compound & space group & theory & unit-cell parameter a [Å] & lattice parameter c [Å] & mass per unit volume [g/cm3] & average nearest-neighbor distance [Å] & shortest center-to-vertex distance in the Sn coordination polyhedron [Å] & maximum first-shell Sn–neighbour separation r$_{max}$ [Å] \\
\hline
Sr$_{2}$TiSnO$_{6}$ & P4/mmm, tetragonal & PBEsol & 5.619 & 3.989 & 5.772 & 2.130 & 1.995 & 2.033 \\